r2SCAN meta-GGA run on amorphous In-Ga-O with In:Ga = 3:1, O atom (bonded to 3 In and 1 Ga; 3.74 Å from the defect) at interstitial H (charge -1; as a hydroxyl; nearest metals In at 2.6 Å, In at 2.6 Å, In at 3.0 Å, In at 3.0 Å and Ga at 3.2 Å) (remark: such values missed their lab check; a learned potential made the glass; it may ionize in a larger cell; metals trap two of the electrons, and in HSE06 such forms are almost never as stable as charge +1; includes a lasting rearrangement of the glass) finished: ¹⁷O quadrupolar coupling constant C_Q = -2.74 MHz, quadrupole asymmetry parameter η = 0.70